amorphous Al2O3, reaction Al-O + H2S → Al-SH + H-O of one molecule with one Al-O bond, at one 1.82 Å bond picked as typical, with the attacked Al bonded to 5 O, and the leaving O to 3 Al at angles of 118° and 132° to the bond | transition-state theory on r2SCAN+rVV10 (remark: not checked against measurements; a learned potential made the glass; other bonds change too; the search is unsure in glasses with a metal; the attacked bond doesn't fully break; includes a lasting rearrangement of the glass; no tunnelling or back reaction) | log10 of the number of reactions per bond per second at 400 °C when equilibrated with the gas at 1 bar -29.8 | log10 of the number of reactions per bond per second at 900 °C when equilibrated with the gas at 1 bar -15.3
Ta2O5 in non-crystalline form, reaction Ta-O + NH3 → Ta-NH2 + H-O of one molecule with one Ta-O bond, bond selected as typical, Ta–O distance 2.07 Å, first shell of 6 O for the attacked Ta and 3 Ta for the leaving O, Ta–O–Ta angles involving the bond 106°, 106° | transition-state theory on r2SCAN+rVV10 (remark: not checked against measurements; a learned potential made the glass; other bonds change too; the search is unsure in glasses with a metal; rough, as the saddle's unstable mode wasn't resolved; the attacked bond doesn't fully break; a higher saddle may lie on the way; no tunnelling or back reaction) | log10 of the number of reactions per bond per second at 400 °C when equilibrated with the gas at 1 bar -8.9 | log10 of the number of reactions per bond per second at 900 °C when equilibrated with the gas at 1 bar -3.2
borophosphosilicate glass with a 3:2:14 molar ratio of boron to phosphorus to silicon (model composition Si28B6P4O75), reaction P=O + H2O → P(OH)-OH of one molecule with one P=O bond, at one 1.46 Å bond picked for a low product, with the attacked P bonded to 4 O, and the double bond's O to 1 P | transition-state theory on r2SCAN+rVV10 (remark: not checked against measurements; the glass is a bond-switching model; other bonds change too; no tunnelling or back reaction) | log10 of the number of reactions per bond per second at 400 °C when equilibrated with the gas at 1 bar -6.0 | log10 of the number of reactions per bond per second at 900 °C when equilibrated with the gas at 1 bar -1.4
amorphous Si:H at 10 at.% H concentration (cell composition H12Si108), reaction Si-H + H2 → Si-H + H2 of one molecule with one Si-H bond, at one 1.5 Å bond picked for a low transition state, with the attacked Si bonded to 1 H and 3 Si, and the leaving H to 1 Si | transition-state theory on r2SCAN+rVV10 (remark: not checked against measurements; a learned potential made the glass; other bonds change too; some cells of the glass have a lower form; may be several orders of magnitude too high; the highest of 2 saddles; a higher saddle may lie on the way; no tunnelling or back reaction) | log10 of the number of reactions per bond per second at 25 °C when equilibrated with the gas at 1 bar -26.5
amorphous MgSiO3, reaction Mg-O + H2O → Mg-OH + H-O of one molecule with one Mg-O bond, at one 3.04 Å bond picked as typical, with the attacked Mg bonded to 5 O, and the leaving O to 2 Si at angles of 77° and 149° to the bond | transition-state theory on r2SCAN+rVV10 (remark: not checked against measurements; a learned potential made the glass; other bonds change too; the search is unsure in glasses with a metal; the attacked bond doesn't fully break; counted from a lower form of the glass; no tunnelling or back reaction) | log10 of the number of reactions per bond per second at 400 °C when equilibrated with the gas at 1 bar -1.9 | log10 of the number of reactions per bond per second at 900 °C when equilibrated with the gas at 1 bar 1.2
hydrogenated silicon nitride glass (SiN:H, H atomic fraction 20%) represented by Si44N62H26, reaction Si-H + H2S → Si-SH + H2 of one molecule with one Si-H bond, one typical site, r(Si–H) = 1.48 Å, CN of attacked Si = 2 H + 2 N, CN of leaving H = 1 Si | transition-state theory on r2SCAN+rVV10 (remark: not checked against measurements; the glass is a bond-switching model; other bonds change too; may be several orders of magnitude too high; no tunnelling or back reaction) | log10 of the number of reactions per bond per second at 25 °C when equilibrated with the gas at 1 bar -30.9
InGaZnO4 in non-crystalline form, reaction Zn-O + H2O → Zn-OH + H-O of one molecule with one Zn-O bond, one typical reaction site, bond length 1.89 Å, first shell of the attacked Zn: 4 O, of the leaving O: 2 Ga and 1 Zn at 114° and 128° to the bond | transition-state theory on r2SCAN+rVV10 (remark: not checked against measurements; a learned potential made the glass; other bonds change too; the search is unsure in glasses with a metal; the attacked bond doesn't fully break; no tunnelling or back reaction) | log10 of the number of reactions per bond per second at 400 °C when equilibrated with the gas at 1 bar -4.1 | log10 of the number of reactions per bond per second at 900 °C when equilibrated with the gas at 1 bar -0.2
SrTiO3 in non-crystalline form, reaction Ti-O + H2O → Ti-OH + H-O of one molecule with one Ti-O bond, at a single typical bond 1.83 Å long, where the attacked titanium has 5 Ti–O bonds and the leaving oxygen has 2 O–Ti and 2 O–Sr bonds, the reacting one at 90°, 94° and 129° to the others | transition-state theory on r2SCAN+rVV10 (remark: not checked against measurements; a learned potential made the glass; other bonds change too; may be several orders of magnitude too high; the search is unsure in glasses with a metal; the attacked bond doesn't fully break; no tunnelling or back reaction) | log10 of the number of reactions per bond per second at 25 °C when equilibrated with the gas at 1 bar -7.9
TiSi2O6 in non-crystalline form, reaction Ti-O + H2O → Ti-OH + H-O of one molecule with one Ti-O bond, for cleavage of one typical Ti–O bond of length 1.79 Å, Ti center bound to 4 O, departing O bound to 1 Si and 1 Ti, Ti–O–Si angle 165° | transition-state theory on r2SCAN+rVV10 (remark: not checked against measurements; a learned potential made the glass; other bonds change too; the search is unsure in glasses with a metal; the attacked bond doesn't fully break; counted from a lower form of the glass; no tunnelling or back reaction) | log10 of the number of reactions per bond per second at 400 °C when equilibrated with the gas at 1 bar 1.5 | log10 of the number of reactions per bond per second at 900 °C when equilibrated with the gas at 1 bar 3.0
fluorosilicate glass (SiOF) with 7% F (modelled as Si36F8O68), reaction Si-O + NH3 → Si-NH2 + H-O of one molecule with one Si-O bond, at one 1.63 Å bond picked for a low transition state and for a low product, with the attacked Si bonded to 4 O, and the leaving O to 2 Si at an angle of 123° to the bond | transition-state theory on r2SCAN+rVV10 (remark: not checked against measurements; the glass is a bond-switching model; other bonds change too; may be several orders of magnitude too high; no tunnelling or back reaction) | log10 of the number of reactions per bond per second at 25 °C when equilibrated with the gas at 1 bar -3.0
Al2SiO5 in non-crystalline form, reaction Si-O + NH3 → Si-NH2 + H-O of one molecule with one Si-O bond, at a representative 1.57 Å Si–O bond, attacked Si coordinated by 4 O, leaving O by 1 Si and 1 Al, Si–O–Al angle 162° | transition-state theory on r2SCAN+rVV10 (remark: not checked against measurements; a learned potential made the glass; other bonds change too; may be several orders of magnitude too high; the search is unsure in glasses with a metal; the attacked bond doesn't fully break; no tunnelling or back reaction) | log10 of the number of reactions per bond per second at 25 °C when equilibrated with the gas at 1 bar -50.0
Y2Si2O7 in non-crystalline form, reaction Si-O + H2O → Si-OH + H-O of one molecule with one Si-O bond, for cleavage of one 1.7 Å bond chosen for its low final-state energy, with attack on Si bound to 4 O and the leaving O bridging 2 Si and 1 Y at 128° and 139° to the cleaved bond | transition-state theory on r2SCAN+rVV10 (remark: not checked against measurements; a learned potential made the glass; other bonds change too; may be several orders of magnitude too high; the search is unsure in glasses with a metal; the highest of 3 saddles; the H passes by way of another atom; rough, as the saddle's unstable mode wasn't resolved; no tunnelling or back reaction) | log10 of the number of reactions per bond per second at 25 °C when equilibrated with the gas at 1 bar -16.6
Si2N2O in non-crystalline form, reaction Si-O + NH3 → Si-NH2 + H-O of one molecule with one Si-O bond, scission of a representative 1.64 Å bond, with 1 O and 3 N around the attacked silicon and 2 Si subtending 114° at the leaving oxygen | transition-state theory on r2SCAN+rVV10 (remark: not checked against measurements; a learned potential made the glass; other bonds change too; the attacked bond doesn't fully break; no tunnelling or back reaction) | log10 of the number of reactions per bond per second at 400 °C when equilibrated with the gas at 1 bar -16.8 | log10 of the number of reactions per bond per second at 900 °C when equilibrated with the gas at 1 bar -7.4
HfSiO4 in non-crystalline form, reaction Si-O + H2O → Si-OH + H-O of one molecule with one Si-O bond, one typical bond, r = 1.62 Å, θ(Si–O–Si) = 140°, nearest neighbors of attacked Si: 4 O, of leaving O: 2 Si | transition-state theory on r2SCAN+rVV10 (remark: not checked against measurements; a learned potential made the glass; other bonds change too; the search is unsure in glasses with a metal; the highest of 2 saddles; rough, as the saddle's unstable mode wasn't resolved; no tunnelling or back reaction) | log10 of the number of reactions per bond per second at 400 °C when equilibrated with the gas at 1 bar -8.5 | log10 of the number of reactions per bond per second at 900 °C when equilibrated with the gas at 1 bar -2.3
Zn2SiO4 in non-crystalline form, reaction Si-O + HF → Si-F + H-O of one molecule with one Si-O bond, one typical bond, r(Si–O) = 1.63 Å, CN(attacked Si) = 4 O, CN(leaving O) = 1 Si + 2 Zn, θ at O = 122°, 129° relative to the bond | transition-state theory on r2SCAN+rVV10 (remark: not checked against measurements; a learned potential made the glass; other bonds change too; the search is unsure in glasses with a metal; rough, as the saddle's unstable mode wasn't resolved; a higher saddle may lie on the way; no tunnelling or back reaction) | log10 of the number of reactions per bond per second at 400 °C when equilibrated with the gas at 1 bar -5.1 | log10 of the number of reactions per bond per second at 900 °C when equilibrated with the gas at 1 bar -0.8
Hf2Si2O5N2 in non-crystalline form, reaction Hf-N + NH3 → Hf-NH2 + H-N of one molecule with one Hf-N bond, single typical site: bond length 2.33 Å, Hf under attack with 6 O and 1 N neighbors, departing N with 1 Si and 3 Hf neighbors and angles to the bond of 90°, 101° and 114° | transition-state theory on r2SCAN+rVV10 (remark: not checked against measurements; a learned potential made the glass; other bonds change too; may be several orders of magnitude too high; the search is unsure in glasses with a metal; includes a lasting rearrangement of the glass; no tunnelling or back reaction) | log10 of the number of reactions per bond per second at 25 °C when equilibrated with the gas at 1 bar -26.8
HfO2 in non-crystalline form, reaction Hf-O + H2O → Hf-OH + H-O of one molecule with one Hf-O bond, reaction at one typical 2.2 Å bond, where the attacked Hf has 6 O ligands and the departing O binds 4 Hf at 99°, 102° and 105° to that bond | transition-state theory on r2SCAN+rVV10 (remark: not checked against measurements; a learned potential made the glass; other bonds change too; may be several orders of magnitude too high; the search is unsure in glasses with a metal; rough, as the saddle's unstable mode wasn't resolved; the attacked bond doesn't fully break; a higher saddle may lie on the way; no tunnelling or back reaction) | log10 of the number of reactions per bond per second at 25 °C when equilibrated with the gas at 1 bar -37.1